PET-MAD-S 1.6 (machine-learned potential) predicts that Ti4CN3 [C2/m] (-0.8% uniaxial strain along [100]) has an E_strain of 0.672 meV per atom and a tension-positive uniaxial stress of -2.780 GPa.

DFT (PBEsol) predicts that Mg4O7Zn3 [Cm] (+3% axial strain along [001] at fixed cross-section) has an E_strain of 8.121 meV per atom and a tension-positive uniaxial stress of 9.396 GPa.

PET-OMAD-S (machine-learned potential) gives C2TaW [Pmm2] (+2% (001) biaxial strain, out-of-plane dimension fixed) an E_strain of 20.31 meV per atom and a mean in-plane stress σ∥ (positive = tensile) of 14.46 GPa.

PET-MAD-S 1.6+D3(BJ) (machine-learned potential) gives Ga3AlO6 [Cm] (-2% uniaxial strain along [010]) an E_strain of 3.996 meV per atom and a tension-positive uniaxial stress of -6.387 GPa.

PET-OMat-S (machine-learned potential) predicts that La2Ag4PbGa [R-3m] (+1.8% shear strain between [1-100] and [0001]) has an E_strain of 0.023 meV per atom and a shearing stress (τ) of 0.036 GPa.

DFT (PBEsol) predicts that RhSn [P213] (uniaxially strained by -0.5% along [110]) has an E_strain of 0.186 meV per atom and a tension-positive uniaxial stress of -0.675 GPa.

GFN1-xTB (tight binding) predicts that GaIn3N4 [Pm] (uniaxially strained by +3% along [010]) has an E_strain of 4.103 meV per atom and a tension-positive uniaxial stress of 2.730 GPa.

Tersoff (force field) predicts that GeSi [Cm] (uniaxially strained by +1.5% along [100]) has an E_strain of 1.837 meV per atom and a tension-positive uniaxial stress of 1.688 GPa.